Simulation summary

Calculations on the reaction N-H* + Ru(EtCp)(NC4H4) → N-Ru(EtCp)* + pyrrole (Ru(EtCp)(NC4H4) = (ethylcyclopentadienyl)(pyrrolyl)ruthenium) at a full inhibitor layer of acetylacetone (enol) (bound by Hacac + NH2* → C5H7O2* + NH3; 3.4 per nm²), less one molecule per cell, on amorphous Si3N4 with 4.3 NH2 and 4.3 NH per nm² (1.16 nm² cell, gas at 10 Pa) with transition-state theory on HSE06-D3(BJ)//r2SCAN+rVV10 (remark: not checked against measurements; its edge-sharing tetrahedra may be unusually reactive; one patch of a glass that a learned potential made; the slab has a lower form; with estimated vibrations) yield a log10 of the site-normalized net reaction rate in s⁻¹ at 150 °C, with competing channels neglected of -23.8, a log10 of the site-normalized net reaction rate in s⁻¹ at 250 °C, with competing channels neglected of -19.6 and a log10 of the site-normalized net reaction rate in s⁻¹ at 350 °C, with competing channels neglected of -16.7.

With transition-state theory on r2SCAN+rVV10, we obtain for the reaction [C4H9O3P]H* + HfCl4 → [C4H9O3P]HfCl3* + HCl at a full inhibitor layer of butylphosphonic acid (bound by BuPO3H2 + OH* → PC4H10O3* + H2O; 5.4 per nm²), less one molecule per cell, on non-crystalline Al₂O₃ with 7.2 surface OH groups per square nanometer (A = 1.11 nm², P = 10 Pa) (remark: not checked against measurements; a chelated product may be lower; one patch of a glass that a learned potential made; the reference layer relaxed to a lower form; the slab has a lower form; with estimated vibrations) a log10 of the site-normalized net reaction rate in s⁻¹ at 150 °C, with competing channels neglected of 2.0, a log10 of the site-normalized net reaction rate in s⁻¹ at 250 °C, with competing channels neglected of 1.5 and a log10 of the site-normalized net reaction rate in s⁻¹ at 350 °C, with competing channels neglected of 1.2.

With transition-state theory on rev-vdW-DF2//r2SCAN+rVV10, we obtain for the reaction C4H9S* + H2O → BuSH + OH* at a full inhibitor layer of butanethiol (bound by BuSH → C4H9S* + ½ H2; 5.7 per nm²) on bare Ru(0001) surface (A = 1.57 nm², P = 10 Pa) (remark: r2SCAN+rVV10 missed its lab check on layers' densities and losses; a higher saddle may lie on the way; the loss may only thin the layer) a log10 of the site-normalized net reaction rate in s⁻¹ at 150 °C, with competing channels neglected of -16.6, a log10 of the site-normalized net reaction rate in s⁻¹ at 250 °C, with competing channels neglected of -12.1, a log10 of the site-normalized net reaction rate in s⁻¹ at 350 °C, with competing channels neglected of -9.1 and a log10 of the site-normalized net reaction rate in s⁻¹ at 450 °C, with competing channels neglected of -7.0.

Calculations on the reaction BuCCH → C6H9* + H* (by C-H scission, on the surface's metal atoms; BuCCH = 1-hexyne) on clean (100)-oriented TiN surface (A = 1.16 nm², P = 10 Pa) with transition-state theory on r2SCAN+rVV10 (remark: this method missed its lab check on sticking probabilities; assumes that the H is carried off) yield a log10 of the site-normalized net reaction rate in s⁻¹ at 150 °C, with competing channels neglected of 0.1, a log10 of the site-normalized net reaction rate in s⁻¹ at 250 °C, with competing channels neglected of 0.0, a log10 of the site-normalized net reaction rate in s⁻¹ at 350 °C, with competing channels neglected of -0.1 and a log10 of the site-normalized net reaction rate in s⁻¹ at 450 °C, with competing channels neglected of -0.2.

With transition-state theory on optB88-vdW//r2SCAN+rVV10, we obtain for the reaction Hf(NMe2)4 → C8H23HfN4* + H* (by C-H scission; Hf(NMe2)4 = tetrakis(dimethylamido)hafnium) at a full inhibitor layer of iodoethane (bound by EtI → C2H4* + I* + ½ H2; 2.7 per nm²), less one molecule per cell, on bare W(110) (1.48 nm² cell, gas at 10 Pa) (remark: not checked against measurements; assumes that the H is carried off; the inhibitors move aside, over an unknown barrier; the reference layer relaxed to a lower form; with estimated vibrations) a log10 of the site-normalized net reaction rate in s⁻¹ at 150 °C, with competing channels neglected of -4.4, a log10 of the site-normalized net reaction rate in s⁻¹ at 250 °C, with competing channels neglected of -4.9 and a log10 of the site-normalized net reaction rate in s⁻¹ at 350 °C, with competing channels neglected of -5.2.

Calculations on the reaction C6H6N* + NH3 → aniline + NH2* at a full inhibitor layer of aniline (bound by aniline → C6H6N* + ½ H2; 5.4 per nm²) on bare Cu(111) (1.48 nm² cell, gas at 10 Pa) with transition-state theory on r2SCAN+rVV10 (remark: this method missed its lab check on layers' densities and losses; the loss may only thin the layer; the reference surface relaxed to a lower form) yield a log10 of the site-normalized net reaction rate in s⁻¹ at 150 °C, with competing channels neglected of -5.9, a log10 of the site-normalized net reaction rate in s⁻¹ at 250 °C, with competing channels neglected of -4.5, a log10 of the site-normalized net reaction rate in s⁻¹ at 350 °C, with competing channels neglected of -3.5 and a log10 of the site-normalized net reaction rate in s⁻¹ at 450 °C, with competing channels neglected of -2.7.

Calculations on the reaction MoCl5 → MoCl4* + Cl* at a full inhibitor layer of 2,2,6,6-tetramethyl-3,5-heptanedione (enol) (bound by Hthd → C11H19O2* + ½ H2; 1.3 per nm²), less one molecule per cell, on bare Mo(110) surface (A = 1.54 nm², P = 10 Pa) with transition-state theory on rev-vdW-DF2//r2SCAN+rVV10 (remark: not checked against measurements; an upper limit; its electronic state is in doubt; with estimated vibrations) yield a log10 of the site-normalized net reaction rate in s⁻¹ at 250 °C, with competing channels neglected of 4.1, a log10 of the site-normalized net reaction rate in s⁻¹ at 400 °C, with competing channels neglected of 4.1 and a log10 of the site-normalized net reaction rate in s⁻¹ at 550 °C, with competing channels neglected of 4.0.

Calculations on the reaction [C4H12NSi]* + Ru(PhEt)(Et-chd) → [C4H12NSi]Ru(PhEt)* + Et-chd (Ru(PhEt)(Et-chd) = (1-ethyl-1,4-cyclohexadiene)(ethylbenzene)ruthenium) at a full inhibitor layer of bis(dimethylamino)dimethylsilane (bound by SiMe2(NMe2)2 + H* → SiC4H12N* + C2H7N; 2.1 per nm²), less one molecule per cell, on non-crystalline SiO₂ with 4.1 surface OH groups per square nanometer (A = 1.45 nm², P = 10 Pa) with transition-state theory on rev-vdW-DF2//r2SCAN+rVV10 (remark: not checked against measurements; a spectator ligand has slipped on or left its metal; from a constrained structure, not a true saddle; one patch of a glass that a learned potential made; the reference layer relaxed to a lower form; the slab has a lower form; the true top may be higher; with estimated vibrations) yield a log10 of the site-normalized net reaction rate in s⁻¹ at 150 °C, with competing channels neglected of -35.4, a log10 of the site-normalized net reaction rate in s⁻¹ at 250 °C, with competing channels neglected of -29.1 and a log10 of the site-normalized net reaction rate in s⁻¹ at 350 °C, with competing channels neglected of -24.7.

Calculations on the reaction Ru(EtCp)(NC4H4) → Ru(EtCp)* + NC4H4* (Ru(EtCp)(NC4H4) = (ethylcyclopentadienyl)(pyrrolyl)ruthenium) on bare C54-TiSi2(001) (1.57 nm² cell, gas at 10 Pa) with transition-state theory on optB88-vdW//r2SCAN+rVV10 (remark: r2SCAN+rVV10 missed its lab check on sticking probabilities; a higher saddle may lie on the way; the adsorbed molecule has a nearly broken bond; the product can fall back, so it assumes a further step that takes 1 s; the slab has a lower form) yield a log10 of the site-normalized net reaction rate in s⁻¹ at 150 °C, with competing channels neglected of -2.0, a log10 of the site-normalized net reaction rate in s⁻¹ at 250 °C, with competing channels neglected of -1.6, a log10 of the site-normalized net reaction rate in s⁻¹ at 350 °C, with competing channels neglected of -1.2 and a log10 of the site-normalized net reaction rate in s⁻¹ at 450 °C, with competing channels neglected of -1.0.

With transition-state theory on optB88-vdW//r2SCAN+rVV10, we obtain for the reaction MoCl5 → MoCl4* + Cl* at a full inhibitor layer of bis(dimethylamino)dimethylsilane (bound by SiMe2(NMe2)2 + H* → SiC4H12N* + C2H7N; 2.0 per nm²), less one molecule per cell, on non-crystalline TiO₂ with 4.1 surface OH groups per square nanometer (A = 1.46 nm², P = 10 Pa) (remark: not checked against measurements; a product has no bond to the surface, and might desorb; from a constrained structure, not a true saddle; one patch of a glass that a learned potential made; the product can fall back, so it assumes a further step that takes 1 s; with estimated vibrations) a log10 of the site-normalized net reaction rate in s⁻¹ at 250 °C, with competing channels neglected of 1.2, a log10 of the site-normalized net reaction rate in s⁻¹ at 400 °C, with competing channels neglected of -1.2 and a log10 of the site-normalized net reaction rate in s⁻¹ at 550 °C, with competing channels neglected of -3.5.

Calculations on the reaction Hacac → acac* + H* (by O-H scission; Hacac = acetylacetone (enol)) on non-crystalline HfO₂ with 6.7 surface OH groups per square nanometer (A = 1.19 nm², P = 10 Pa) with transition-state theory on HSE06-D3(BJ)//r2SCAN+rVV10 (remark: r2SCAN+rVV10 missed its lab check on sticking probabilities; one patch of a glass that a learned potential made; the product can fall back, so it assumes a further step that takes 1 s; with estimated vibrations) yield a log10 of the site-normalized net reaction rate in s⁻¹ at 150 °C, with competing channels neglected of -1.0, a log10 of the site-normalized net reaction rate in s⁻¹ at 250 °C, with competing channels neglected of -1.7, a log10 of the site-normalized net reaction rate in s⁻¹ at 350 °C, with competing channels neglected of -3.7 and a log10 of the site-normalized net reaction rate in s⁻¹ at 450 °C, with competing channels neglected of -5.1.

With transition-state theory on rev-vdW-DF2//r2SCAN+rVV10, we obtain for the reaction Ru(dmbd)(CO)3 → Ru(dmbd)(CO)2* + CO (Ru(dmbd)(CO)3 = tricarbonyl(2,3-dimethylbutadiene)ruthenium) on hydroxylated monoclinic ZrO2(-111), with 4.5 bridging OH per nm² (1.33 nm² cell, gas at 10 Pa) (remark: this method missed its lab check on sticking probabilities) a log10 of the site-normalized net reaction rate in s⁻¹ at 150 °C, with competing channels neglected of -11.3, a log10 of the site-normalized net reaction rate in s⁻¹ at 250 °C, with competing channels neglected of -9.5, a log10 of the site-normalized net reaction rate in s⁻¹ at 350 °C, with competing channels neglected of -8.3 and a log10 of the site-normalized net reaction rate in s⁻¹ at 450 °C, with competing channels neglected of -7.4.

Calculations on the reaction O-H* + HfCp(NMe2)3 → O-Hf(NMe2)3* + CpH (HfCp(NMe2)3 = (cyclopentadienyl)tris(dimethylamido)hafnium) on amorphous Si₂N₂O (1.7 NH₂/nm², 3.4 OH/nm², 3.4 NH/nm²) (A = 1.18 nm², P = 10 Pa) with transition-state theory on HSE06-D3(BJ)//r2SCAN+rVV10 (remark: r2SCAN+rVV10 missed its lab check on sticking probabilities; its edge-sharing tetrahedra may be unusually reactive; one patch of a glass that a learned potential made; the slab has a lower form; with estimated vibrations) yield a log10 of the site-normalized net reaction rate in s⁻¹ at 150 °C, with competing channels neglected of -2.6, a log10 of the site-normalized net reaction rate in s⁻¹ at 250 °C, with competing channels neglected of -2.7, a log10 of the site-normalized net reaction rate in s⁻¹ at 350 °C, with competing channels neglected of -2.7 and a log10 of the site-normalized net reaction rate in s⁻¹ at 450 °C, with competing channels neglected of -2.7.